## Mg₂MnN₃ (P-1, no. 2)
HSE06 results
calculated band gap Eg: 2.05 eV

## IrPd5Si3 (I-4m2)
HSE06 results
calculated band gap Eg: 0.00 eV

## ordered ScAl₀.₅In₀.₅S₃ (Cm, no. 8)
HSE06+D3(BJ) results
remark: doubtful: the cells may differ in a second way, such as a distortion that only some of them made, so their differences needn't come from the stated change
calculated band gap Eg: 2.07 eV

## zinc-blende cadmium(II) sulfide
LDA (VWN) results
calculated band gap Eg: 0.81 eV
experiment: band gap 2.42 eV (sphalerite, 298 K)

## hydrogen bromide phase III, (001) biaxial strain, ε = -2.4%
r2SCAN+D3(BJ) results
calculated band gap Eg: 5.20 eV

## CaAl₂Bi₂ (R-3m, no. 166)
HSE06 results
calculated band gap Eg: 0.00 eV

## MnP-type palladium monosilicide (Pnma, no. 62)
LDA results
calculated band gap Eg: 0.00 eV
experiment: band gap 0 eV (B31, a metal, no gap)

## AuAlSnSe₄ (C2, no. 5), I-4 atomic arrangement
B1WC results
calculated band gap Eg: 1.30 eV

## Pb3S2Te (Immm)
HSE06 results
calculated band gap Eg: 0.71 eV

## TlPbBr₃ (I4/mcm, no. 140)
HSE06 results
calculated band gap Eg: 2.68 eV

## K2MgIBr3 (Immm), at 1.5 GPa
r²SCAN results
calculated band gap Eg: 4.32 eV

## Hf₄NiPd₇Pb₄ (P-43m, no. 215)
HSE06 results
calculated band gap Eg: 0.00 eV

## Sn2PtS6 (P-3m1)
HSE06 results
calculated band gap Eg: 1.61 eV

## CrAlF6 (P4/mmm), P4/mmm order with 33% unlike pairs
LDA+U results
calculated band gap Eg: 1.66 eV

## Rh₆Pt (C2/m, no. 12), uniaxial [010] strain of +1.6%
r²SCAN results
calculated band gap Eg: 0.00 eV

## UPt₂In (I4/mmm, no. 139), (001) biaxial strain, ε = +3%
HISS results
calculated band gap Eg: 0.00 eV

## Cu3As (Pm-3m)
evGW0@PBEsol results
calculated band gap Eg: 1.28 eV

## TaWAl₁₀ (P312, no. 149)
optB86b-vdW+SOC results
calculated band gap Eg: 0.00 eV

## Cr₅Co₃ (Cmmm, no. 65)
mTASK results
remark: doubtful
calculated band gap Eg: 0.00 eV

## TiNb2MoS8 (Imm2), on the lattice of ZrNb2MoS8
rev-vdW-DF2 results
calculated band gap Eg: 0.00 eV

## HgInTeI (P3m1, no. 156)
SCAN results
calculated band gap Eg: 1.02 eV

## rock-salt mercuric selenide, at 3 GPa
HSE06 results
calculated band gap Eg: 0.00 eV
experiment: HgSe (F-43m) at ambient pressure: band gap 0.0 eV (zero-gap material)

## C₂₆H₂₆S₂ (P-1, no. 2)
r2SCAN+D3(BJ) results
calculated band gap Eg: 2.54 eV

## C6H6N4O2 (P-1), at 4 GPa
r2SCAN+D3(BJ)-ATM results
calculated band gap Eg: 2.54 eV